Calculated properties

orthorhombic USe₂Br (Cmcm) was studied in r²SCAN+rVV10, where its DOS at the Fermi level (SOC included) equals 0.42 per eV per atom. tetragonal Hf₃Fe₂Ir (P4/mmm) was studied in r2SCAN, where its DOS at the Fermi level (SOC included) equals 0.40 per eV per atom and its cohesive energy including spin-orbit coupling equals 6.07 eV/atom. Zr5GaSb3 (P63/mcm) was studied in r2SCAN, where its DOS at the Fermi level (SOC included) equals 0.36 per eV per atom. Within r2SCAN, orthorhombic HfMn₄Ge₆ (Fmm2) is found to have a DOS at the Fermi level (SOC included) of 0.56 per eV per atom. Within r2SCAN, monoclinic NaAuP (C2/m) is found to have a DOS at the Fermi level (SOC included) of 0.05 per eV per atom. trigonal Ta₃Te₄Se₂ (P3m1) was studied in r²SCAN+rVV10, where its DOS at the Fermi level (SOC included) equals 0.70 per eV per atom. hexagonal V₂FePt₆ (P6̄2m) was studied in r2SCAN, where its DOS at the Fermi level (SOC included) equals 0.66 per eV per atom and its cohesive energy including spin-orbit coupling equals 5.39 eV/atom. Within r²SCAN+rVV10, Rb2Cu2VTe4 (C222) is found to have a DOS at the Fermi level (SOC included) of 0.29 per eV per atom.